When the band of the C-C stretch of CH3 bonded to C (the lower in wavenumber of 2 such; one mode per cell) at the reacting site after the step O-H* + Ru(EtCp)(dmpd) → O-Ru(dmpd)* + EtCpH (dmpd = 2,4-dimethylpentadienyl) on α-cristobalite SiO₂(101) surface with 4.9 single silanol groups per nm² (simulation cell of 1.6 nm²) is calculated with rev-vdW-DF2 (remark: the product may have lower forms), the mean length of the stretching bonds is 1.507 Å.
We ran r2SCAN+rVV10 on the band of the symmetric C-H stretch of CH2 bonded to C and Zn (one mode per cell) at the reacting site after the step ZnEt2 → ZnEt* + Et* on pristine Mo(110) (simulation cell of 1.1 nm²) (remark: the product may have lower forms) and found that its mean length of the stretching bonds is 1.097 Å and its Cartesian force constant between the bond's two atoms (along the bond) is 29.0 eV/Å².
We ran rev-vdW-DF2 on the band of the antisymmetric N-H stretch of hydrogen-bonded NH2 bonded to Si (6 modes per cell) at the reacting site before the step N-H* + HfCl4 → N-HfCl3* + HCl on β-Si₃N₄(10-10) with 4.5 NH₂/nm² and 4.5 NH/nm² (simulation cell of 1.3 nm²) and found that its mean length of the stretching bonds is 1.025 Å.
When the band of the symmetric Ru-Al stretch of Al bonded to two C and three Ru (mixed with the motion of the slab's own bonds; one mode per cell) at the reacting site after the step AlMe3 → AlMe2* + Me* on bare Ru(0001) (1.0 nm² cell) is calculated with r2SCAN+rVV10 (remark: the product may have lower forms), the mean length of the stretching bonds is 2.520 Å, the Cartesian force constant between the bond's two atoms (along the bond) is 4.4 eV/Å² and the share of the named motion in the band is 43 %.